Compound, Symmetry, Method, Result
Na3Li3Al2P4, "Pmm2, orthorhombic", DFT-HSE06, calculated minimum direct band gap 2.12 eV
H2Si2O3, "R-3, rhombohedral", r2SCAN+D4, calculated minimum direct band gap 7.04 eV
NbOI3, "P-42_1m, tetragonal", DFT-HSE06, calculated minimum direct band gap 1.42 eV
2H-LiTaS2, -, DFT-HSE06, calculated minimum direct band gap 2.13 eV
Tl2SeCl6, "Fm-3m, cubic", r2SCAN+rVV10, calculated minimum direct band gap 2.70 eV
Y2O2Te, "I4/mmm, tetragonal", DFT-HSE06, calculated minimum direct band gap 3.03 eV
NaO2, "Immm, orthorhombic", DFT-HSE06, calculated minimum direct band gap 2.43 eV
MgCdSiS4, "I-4, tetragonal", HSEsol, calculated minimum direct band gap 3.87 eV; D_calc 3.12 g/cm^3; energy above the convex hull of competing phases 67 meV atom⁻¹
BaWO4, "I4_1/amd, tetragonal", DFT-HSE06, calculated minimum direct band gap 6.12 eV
BiTh2O2, "I4/mmm, tetragonal", DFT-HSE06, calculated minimum direct band gap 0.85 eV; D_calc 11.21 g/cm^3
PaNSe, "P4/nmm, tetragonal", DFT-r2SCAN, calculated minimum direct band gap 0.11 eV
Ag5Fe3Al2S10, "C2, monoclinic", DFT-r2SCAN, calculated minimum direct band gap 0.94 eV